Calculated properties

When Fe2Pd7 (space group Fmmm) is calculated with r²SCAN, the E_form is -0.2 eV per atom. We ran r2SCAN+rVV10 on K3NdSm2S6 (space group C2/m) and found that its E_form is -2.2 eV per atom.